DFT results

When a defect pair of a N self-interstitial and Al at the Ga position in GaN (charge 0, C1 symmetry, local vibrational mode: the 2nd highest of 6, shared by the defect's Al and N) is calculated with r²SCAN, the harm. freq. is 808 cm-1, the harmonic wavenumber after ¹⁴N → ¹⁵N isotopic substitution at the defect N atom is 791 cm-1 and the ω_harm (¹⁴N → ¹⁵N at an N 1.37 Å from the defect N) is 805 cm-1.
We ran PBEsol on the band of the umbrella of CH3 bonded to N (2 modes per cell) at the reacting site before the step O-H* + (O)2Hf(NEtMe)2* → (O)3Hf(NEtMe)* + HNEtMe (earlier: Hf(NEtMe)4 binds at O-H and loses NEtMe as HNEtMe, then the grafted group loses NEtMe as HNEtMe to another O-H) on amorphous SiO2 surface with 4.1 OH groups per nm² (1.5 nm² cell) (remark: such values missed their lab check in r2SCAN+rVV10; one small patch, and a learned potential made the glass) and found that its intensity-weighted harmonic frequency ΣI_iω_i/ΣI_i is 1374 cm-1.
We ran PBEsol on the band of the symmetric C-H stretch of CH3 bonded to N (mixed with the C-H stretch of CH3 bonded to N; 2 modes per cell) at the reacting site after the step N-H* + Mo(NtBu)2(NMe2)2 → N-Mo(NtBu)2(NMe2)* + HNMe2 on β-Si3N4(0001) surface terminated with 6.0 NH2 and 6.0 NH per nm² (1.5 nm² cell) (remark: such values missed their lab check in r2SCAN+rVV10; the product may have lower forms) and found that its intensity-weighted harmonic frequency ΣI_iω_i/ΣI_i is 2863 cm-1.
When a defect pair of a C self-interstitial and vanadium at the Si position in 4H-SiC in P6_3mc, hexagonal (4H polytype, charge +3, Cs symmetry, local vibrational mode: the highest of 4, an asymmetric C-C-C stretch) is calculated with r²SCAN, the harm. freq. is 1394 cm-1, the vibrational frequency in the harmonic approximation with the defect's C labelled as ¹³C rather than ¹²C is 1358 cm-1 and the ω_harm (¹²C → ¹³C at one C 1.41 Å from defect C) is 1383 cm-1.
When S on P's site next to interstitial H in zinc-blende InP in F-43m (charge 0, C3v symmetry, local vibrational mode: the 2nd highest of 4 found about its light atoms, a bend or wag of H across its bond to In, 2-fold degenerate) is calculated with r²SCAN (remark: the structure may be metastable in r2SCAN), the harm. freq. is 705 cm-1, the harmonic vibrational frequency (64-site supercell, single k-point) is 737 cm-1 and the harmonic frequency with the defect's H replaced by D is 509 cm-1.
When the band of the Mo-O stretch of O bonded to Mo and Ru (one mode per cell) at the reacting site after the step MoO2Cl* → MoO2* + Cl* (earlier: MoO2Cl2 dissociates at its bond to Cl) on pristine Ru(0001) slab (1.0 nm² cell) is calculated with PBEsol (remark: such values missed their lab check in r2SCAN+rVV10; the product may have lower forms), the harm. freq. is 742 cm-1.
When a defect pair of Sc at the Hf position and N at the O position in o-HfO2 in Pca2_1, orthorhombic (charge +1, at a 3-fold site of O, C1 symmetry, local vibrational mode: the only one, mainly a stretch of O-N) is calculated with RPBE at r2SCAN's lattice (remark: its lab check passed, but had no case like this), the harm. freq. is 928 cm-1.
When the band of the bend of OH bonded to two Al (mixed with the rock of CH3 bonded to Si; the lower in wavenumber of 2 such; 2 modes per cell) at the reacting site before the step O-H* + O-SiMe2(NMe2)* → (O)2SiMe2* + HNMe2 (earlier: SiMe2(NMe2)2 binds at O-H and loses NMe2 as HNMe2) on OH-terminated α-Al2O3(0001) with 15.3 bridging OH nm⁻² (1.4 nm² cell) is calculated with r2SCAN+rVV10 (remark: such values missed their lab check in r2SCAN+rVV10), the intensity-weighted harmonic frequency ΣI_iω_i/ΣI_i is 852 cm-1.
When the band of the antisymmetric Ga-C stretch of CH3 bonded to Ga (one mode per cell) at the reacting site after the step Ga(CH3)3(g) → Ga(CH3)2* + CH3* (at two bonded surface atoms (bare Si and bare Si)) on otherwise hydrogen-terminated Si(110) surface (1.3 nm² cell) is calculated with rev-vdW-DF2 (remark: the product may have lower forms), the harm. freq. is 544 cm-1.
When Cl on S's site next to N on S's site in 2H-MoS2 in P63/mmc (2H polytype, at the measured lattice, charge -1, Cs symmetry, local vibrational mode: the highest of 4) is calculated with r²SCAN, the harm. freq. is 601 cm-1 and the harmonic wavenumber after ¹⁴N → ¹⁵N isotopic substitution at the defect N atom is 582 cm-1.
We ran r²SCAN on H at an interstitial site in cuprite Cu2O (charge +1, Cs symmetry, further mode above the host's phonon bands: the only one, largest on an O with 4 Cu and 1 H as neighbours) (remark: the structure may be metastable in r2SCAN) and found that its harm. freq. is 681 cm-1.
We ran r2SCAN+rVV10 on the band of the umbrella of CH3 bonded to two Zn (mixed with the umbrella of CH3 bonded to Ga; one mode per cell) at the reacting site after the step AlMe2* → AlMe* + Me* (earlier: AlMe3 monomer dissociates at its bond to Me) on a-InGaZnO4, bare surface (1.2 nm² cell) (remark: such values missed their lab check in r2SCAN+rVV10; one small patch, and a learned potential made the glass; the product may have lower forms) and found that its harm. freq. is 1222 cm-1 and its ω_harm (D in place of H) is 921 cm-1.
We ran HSE06 at r2SCAN's lattice on Si at the La position in hexagonal La2O3 (charge +1, nearly C3v symmetry, local vibrational mode: the highest of 3, 2-fold degenerate) (remark: its lab check passed, but had no case like this) and found that its harm. freq. is 879 cm-1.
We ran r2SCAN+rVV10 on the band of the rock of CH3 bonded to C (mixed with the bend of CH bonded to two C and N; C-C stretch of CH3 bonded to C; the 2nd highest in wavenumber of 8 such; 4 modes per cell) at the reacting site after the step SiH3(NiPr2) → SiH3* + NiPr2* on bare Mo(110) (1.1 nm² cell) (remark: such values missed their lab check in r2SCAN+rVV10; the product may have lower forms) and found that its intensity-weighted harmonic frequency ΣI_iω_i/ΣI_i is 1120 cm-1 and its ω_harm (D in place of H) is 889 cm-1.
We ran r²SCAN on a defect pair of N at the O position and Mg at the In position in bixbyite In2O3 in Ia-3, cubic (charge +1, C1 symmetry, local vibrational mode: the highest of 2, mainly a stretch of O-N) (remark: its lab check passed, but had no case like this) and found that its harm. freq. is 1009 cm-1, its harmonic wavenumber after ¹⁴N → ¹⁵N isotopic substitution at the defect N atom is 990 cm-1 and its harmonic frequency ω with an O atom 1.38 Å away from the defect's N labeled as ¹⁸O instead of ¹⁶O is 984 cm-1.
We ran rev-vdW-DF2 on the band of the S-H stretch of weakly hydrogen-bonded SH2 bonded to Zn (the higher in wavenumber of 2 such; one mode per cell) at the reacting site before the step S-H* + HfCl4 → S-HfCl3* + HCl on H2S-covered zinc-blende ZnS(110) (one molecule per topmost Zn, degree of dissociation into SH and H equal to 1/3) (1.2 nm² cell) and found that its harm. freq. is 2305 cm-1.
When the band of the O-C stretch of CH3 bonded to O (one mode per cell) at the reacting site before the step OMe* + H* → MeOH (earlier: MeOH dissociates at a bond to H) on pristine Rh(111) slab (1.0 nm² cell) is calculated with PBEsol (remark: such values missed their lab check in r2SCAN+rVV10), the harm. freq. is 1012 cm-1.
When the band of the umbrella of CH3 bonded to N (2 modes per cell) at the reacting site after the step SiMe3(NMe2) → SiMe3* + NMe2* on bare Ge(100), with buckled dimers (p(2×2)) (1.3 nm² cell) is calculated with PBEsol (remark: the product may have lower forms), the intensity-weighted harmonic frequency ΣI_iω_i/ΣI_i is 1368 cm-1.